First-principles data

Within PET-OMat-S (machine-learned potential), Mg2ZnAl (Amm2) is found to have a VRH shear modulus G of 19.86 GPa, a Young's modulus (Voigt–Reuss–Hill average) of 52.45 GPa, a relative energy vs. the P63/mmc polymorph of -65.66 meV per atom, a ν<sub>VRH</sub> of 0.321, a longitudinal wave velocity of the polycrystalline aggregate of 4.931 km/s and a S-wave velocity of the polycrystalline material of 2.535 km/s.

KTl<sub>3</sub>I<sub>4</sub> (Cmmm) was studied in DFT (LDA), where its VRH shear modulus G equals 8.11 GPa, its Young's modulus (Voigt–Reuss–Hill average) equals 21.55 GPa, its ν<sub>VRH</sub> equals 0.329, its longitudinal wave velocity of the polycrystalline aggregate equals 2.276 km/s and its S-wave velocity of the polycrystalline material equals 1.149 km/s.

Cd<sub>2</sub>SiTe<sub>4</sub> (I-42m) was studied in AM05, where its VRH shear modulus G equals 12.24 GPa, its Young's modulus (Voigt–Reuss–Hill average) equals 31.19 GPa, its stiffness matrix element C11 equals 37.76 GPa, its stiffness matrix element C12 equals 12.12 GPa and its stiffness matrix element C13 equals 19.52 GPa.

YIrIn (C2/m) (on the lattice of YCoIn) was studied in PET-OMat-S (machine-learned potential), where its VRH shear modulus G equals 43.96 GPa, its Young's modulus (Voigt–Reuss–Hill average) equals 118.2 GPa, its ν<sub>VRH</sub> equals 0.345, its longitudinal wave velocity of the polycrystalline aggregate equals 4.216 km/s, its S-wave velocity of the polycrystalline material equals 2.051 km/s and its Θ<sub>D</sub> (elastic) equals 248.8 K.

Within EAM (force field), PtAg<sub>15</sub> (P-6m2) is found to have a VRH shear modulus G of 32.26 GPa, a Young's modulus (Voigt–Reuss–Hill average) of 87.43 GPa, a stiffness matrix element C11 of 151.8 GPa, a stiffness matrix element C12 of 86.92 GPa, a stiffness matrix element C13 of 62.35 GPa and a stiffness matrix element C33 of 178.5 GPa.

Within PET-OMat-S (machine-learned potential), NbAg<sub>5</sub>Zn<sub>4</sub> (P4/mmm) is found to have a VRH shear modulus G of 24.29 GPa, a Young's modulus (Voigt–Reuss–Hill average) of 67.19 GPa, a stiffness matrix element C11 of 142.4 GPa, a stiffness matrix element C12 of 62.29 GPa, a stiffness matrix element C13 of 89.66 GPa and a stiffness matrix element C33 of 99.37 GPa.

TeSe<sub>2</sub> (C2) was studied in r2SCAN+D3(BJ), where its VRH shear modulus G equals 12.76 GPa, its Young's modulus (Voigt–Reuss–Hill average) equals 31.66 GPa and its ν<sub>VRH</sub> equals 0.240.

Within MACE-MPA-0 (machine-learned potential), SrFeSb<sub>2</sub>O<sub>6</sub> (R3) (with the lattice vectors of CaFeSb<sub>2</sub>O<sub>6</sub>) is found to have a VRH shear modulus G of 30.86 GPa, a Young's modulus (Voigt–Reuss–Hill average) of 82.98 GPa, a stiffness matrix element C11 of 199.4 GPa, a stiffness matrix element C12 of 128.2 GPa, a stiffness matrix element C13 of 77.83 GPa and a stiffness matrix element C33 of 65.15 GPa.

WPt<sub>2</sub>Co (Cmcm) was studied in MACE-MPA-0 (machine-learned potential), where its VRH shear modulus G equals 121.8 GPa, its Young's modulus (Voigt–Reuss–Hill average) equals 320.9 GPa, its ν<sub>VRH</sub> equals 0.318, its longitudinal wave velocity of the polycrystalline aggregate equals 4.976 km/s, its S-wave velocity of the polycrystalline material equals 2.573 km/s and its Θ<sub>D</sub> (elastic) equals 353.4 K.

Nb<sub>6</sub>MnIn (Pm-3) was studied in PET-OMat-S (machine-learned potential), where its VRH shear modulus G equals 47.71 GPa, its Young's modulus (Voigt–Reuss–Hill average) equals 131.5 GPa, its stiffness matrix element C11 equals 323.0 GPa, its stiffness matrix element C12 equals 107.8 GPa, its stiffness matrix element C44 equals 25.70 GPa and its ν<sub>VRH</sub> equals 0.378.

Within PET-OMat-S (machine-learned potential), NbVPd10 (C2/m) is found to have a VRH shear modulus G of 69.31 GPa, a Young's modulus (Voigt–Reuss–Hill average) of 182.7 GPa, a ν<sub>VRH</sub> of 0.318, a longitudinal wave velocity of the polycrystalline aggregate of 4.870 km/s, a S-wave velocity of the polycrystalline material of 2.515 km/s and a Θ<sub>D</sub> (elastic) of 338.0 K.

Within MACE-MPA-0 (machine-learned potential), Co<sub>4</sub>Ga<sub>3</sub>Sn (R-3m) is found to have a VRH shear modulus G of 51.53 GPa, a Young's modulus (Voigt–Reuss–Hill average) of 139.8 GPa, a stiffness matrix element C11 of 253.7 GPa, a stiffness matrix element C12 of 130.5 GPa, a stiffness matrix element C13 of 115.9 GPa and a stiffness matrix element C33 of 236.9 GPa.

Pb4CdS2Se3 (R3m) was studied in PET-OMat-S (machine-learned potential), where its VRH shear modulus G equals 16.82 GPa, its Young's modulus (Voigt–Reuss–Hill average) equals 45.34 GPa, its stiffness matrix element C11 equals 66.14 GPa, its stiffness matrix element C12 equals 41.65 GPa, its stiffness matrix element C13 equals 39.34 GPa and its stiffness matrix element C33 equals 73.05 GPa.

Within PET-MAD-S 1.6 (machine-learned potential), CsCdSbP<sub>2</sub> (C2/m) is found to have a VRH shear modulus G of 14.14 GPa, a Young's modulus (Voigt–Reuss–Hill average) of 36.22 GPa, a ν<sub>VRH</sub> of 0.281, a longitudinal wave velocity of the polycrystalline aggregate of 3.167 km/s, a S-wave velocity of the polycrystalline material of 1.747 km/s and a Θ<sub>D</sub> (elastic) of 185.0 K.

AuAlGeSe<sub>4</sub> (I-4) was studied in PET-OMAD-S (machine-learned potential), where its VRH shear modulus G equals 20.82 GPa, its Young's modulus (Voigt–Reuss–Hill average) equals 52.85 GPa, its stiffness matrix element C11 equals 53.80 GPa, its stiffness matrix element C12 equals 29.14 GPa, its stiffness matrix element C13 equals 29.72 GPa and its stiffness matrix element C33 equals 59.07 GPa.

Within DFT (LDA), ordered GaTe<sub>0.5</sub>Se<sub>0.5</sub> (P6<sub>3</sub>mc) is found to have a VRH shear modulus G of 18.53 GPa, a Young's modulus (Voigt–Reuss–Hill average) of 46.33 GPa, a stiffness matrix element C11 of 87.04 GPa, a stiffness matrix element C12 of 22.73 GPa and a stiffness matrix element C13 of 12.14 GPa.

Hf<sub>6</sub>RuTeSe (P-6) was studied in PET-OMat-S (machine-learned potential), where its VRH shear modulus G equals 46.87 GPa, its Young's modulus (Voigt–Reuss–Hill average) equals 124.0 GPa, its stiffness matrix element C11 equals 163.7 GPa, its stiffness matrix element C12 equals 92.64 GPa, its stiffness matrix element C13 equals 90.39 GPa and its stiffness matrix element C33 equals 174.4 GPa.

Mg<sub>3</sub>MnO<sub>4</sub> (Cmmm) was studied in DFT-HSE06, where its VRH shear modulus G equals 110.5 GPa, its Young's modulus (Voigt–Reuss–Hill average) equals 270.9 GPa, its maximum spin magnetic moment on a single atom equals 4.393 μ_B, its ν<sub>VRH</sub> equals 0.226, its longitudinal wave velocity of the polycrystalline aggregate equals 8.725 km/s and its S-wave velocity of the polycrystalline material equals 5.189 km/s.

CoPd7Si2 (I4/mmm) was studied in MACE-MPA-0 (machine-learned potential), where its VRH shear modulus G equals 57.38 GPa, its Young's modulus (Voigt–Reuss–Hill average) equals 152.6 GPa, its stiffness matrix element C11 equals 213.0 GPa, its stiffness matrix element C12 equals 121.8 GPa, its stiffness matrix element C13 equals 114.0 GPa and its stiffness matrix element C33 equals 219.9 GPa.

Zr₂TlN MAX phase was studied in SevenNet-0 (machine-learned potential), where its VRH shear modulus G equals 30.88 GPa, its Young's modulus (Voigt–Reuss–Hill average) equals 85.35 GPa, its stiffness matrix element C11 equals 164.8 GPa, its stiffness matrix element C12 equals 86.40 GPa, its stiffness matrix element C13 equals 106.4 GPa and its stiffness matrix element C33 equals 160.0 GPa.

V<sub>2</sub>Mn<sub>3</sub>Au (P6<sub>3</sub>/mmc) was studied in MACE-MPA-0 (machine-learned potential), where its VRH shear modulus G equals 23.02 GPa, its Young's modulus (Voigt–Reuss–Hill average) equals 65.97 GPa, its stiffness matrix element C11 equals 208.4 GPa, its stiffness matrix element C12 equals 168.6 GPa, its stiffness matrix element C13 equals 119.9 GPa and its stiffness matrix element C33 equals 236.2 GPa.

MgYRh2Si2 (P-3m1) was studied in MACE-MPA-0 (machine-learned potential), where its VRH shear modulus G equals 60.50 GPa, its Young's modulus (Voigt–Reuss–Hill average) equals 154.2 GPa, its stiffness matrix element C11 equals 223.7 GPa, its stiffness matrix element C12 equals 87.34 GPa, its stiffness matrix element C13 equals 60.35 GPa and its stiffness matrix element C33 equals 176.3 GPa.

Y<sub>4</sub>Ni<sub>2</sub>ZnGa (R-3m) was studied in PET-OMat-S (machine-learned potential), where its VRH shear modulus G equals 25.27 GPa, its Young's modulus (Voigt–Reuss–Hill average) equals 67.77 GPa, its stiffness matrix element C11 equals 104.3 GPa, its stiffness matrix element C12 equals 55.62 GPa, its stiffness matrix element C13 equals 53.29 GPa and its stiffness matrix element C33 equals 106.4 GPa.

Within PET-OMat-S (machine-learned potential), NiO<sub>2</sub>F (C222<sub>1</sub>) is found to have a VRH shear modulus G of 30.18 GPa, a Young's modulus (Voigt–Reuss–Hill average) of 78.51 GPa, a ν<sub>VRH</sub> of 0.301, a longitudinal wave velocity of the polycrystalline aggregate of 5.000 km/s, a S-wave velocity of the polycrystalline material of 2.668 km/s and a Θ<sub>D</sub> (elastic) of 402.2 K.